DFT results

Within r2SCAN with semicore states, an O atom (bonded to 4 In at 2.14 to 2.31 Å) in amorphous In-Ga-Zn-O (In:Ga:Zn = 3:1:1) (defect-free, quenched sample 2) (remark: such values missed their lab check; a learned potential made the glass) is found to have a ¹⁷O quadrupolar coupling constant C_Q of 1.64 MHz.
Within ωB97X-D3(BJ), gaseous SiF3Cl⁻ (doublet, anion of: chlorotrifluorosilane) is found to have a length of the shortest bond between central Si and ligand F of 1.630 Å, a longest centre–ligand distance r_max(Si–F) of 1.672 Å, a Si–Cl distance of 2.318 Å, a smallest chlorine–silicon–fluorine angle of 94 °, a θ_max(Cl–Si–F) of 163 ° and a θ_min(F–Si–F) of 97 °.